DFT results

At the v2-sregTM level, HfNi2B2 [I4/mmm] shows a mean density of states in a window of roughly ±0.4 eV centred on EF of 0.537 states/eV per atom.
According to SG4, ZrSn2Se6 [P-31c] has a mean density of states in a window of roughly ±0.4 eV centred on EF of 0.363 states/eV per atom.
According to r²SCAN, Sr3Cu2Fe2As4 [P-3m1] has a mean density of states in a window of roughly ±0.4 eV centred on EF of 0.365 states/eV per atom, a spin polarization near the Fermi level of -23.50 % and a maximum site-projected spin moment of 3.258 μ_B.
At the SOGGA level, the Co2CuAl3 (110) surface [P4/mmm] (6.0 Å thick film) (remark: doubtful) shows a net magnetization of 0.2 μ_B/atom.